A gain peak (mostly the bend of OH bonded to Si) in the infrared difference spectrum (after less before, reacting groups only, field normal to the surface, 20 cm-1 line width) of the step O-H* + Hf(NEtMe)4 → O-Hf(NEtMe)3* + HNEtMe on amorphous SiO$_{2}$ surface carrying 4.1 × 10¹⁴ OH/cm² (simulation cell of 1.5 nm²) was studied in r²SCAN+rVV10 (remark: such values missed their lab check in r2SCAN+rVV10; one small patch, and a learned potential made the glass; the product may have lower forms), where its band position (harmonic approximation) equals 1251 1/cm. Within r²SCAN+rVV10, a gain peak (mostly the Si-H stretch of SiH bonded to Ge and two Si) in the infrared difference spectrum (after less before, reacting groups only, field normal to the surface, 20 cm-1 line width) of the step GeH3* → GeH* + H2(g) (at two bonded surface atoms (Ge-GeH3 and Ge-H)) on otherwise H-covered Si(110) (1.3 nm² cell) (remark: the product may have lower forms) is found to have a band position (harmonic approximation) of 2172 1/cm. B on Si's site next to C on Si's site in β-Si3N4 (space group P63/m) (charge +1, Cs symmetry, local vibrational mode: the 3rd highest of 4 found about its light atoms, in a phonon gap) was studied in DFT-r2SCAN (remark: its lab check passed, but had no case like this; further local modes may be missing), where its harmonic wavenumber ν̃ equals 818 1/cm and its harmonic local-mode frequency with boron-10 substituted for the defect's boron-11 atom equals 824 1/cm. Within DFT-PBEsol, the band of the O-H stretch of hydrogen-bonded OH bonded to two Hf (3 modes per cell) at the reacting site before the step O-H* + HfCl4 → O-HfCl3* + HCl on HfO$_{2}$(001) (monoclinic, hydroxylated, 7.6 bridging OH/nm²) (simulation cell of 1.1 nm²) (remark: such values missed their lab check in r2SCAN+rVV10) is found to have an intensity-weighted harmonic frequency ΣI_iω_i/ΣI_i of 3150 1/cm. The band of the bend of OH bonded to two Al (the 3rd highest in wavenumber of 3 such; one mode per cell) at the reacting site before the step O-H* + MoOCl4 → O-MoOCl3* + HCl on hydroxylated α-Al2O3(0001), with 15.3 bridging OH per nm² (1.4 nm² cell) was studied in rev-vdW-DF2 (remark: such values missed their lab check in r2SCAN+rVV10; less sure, as it couples to atoms that were held), where its band position (harmonic approximation) equals 740 1/cm.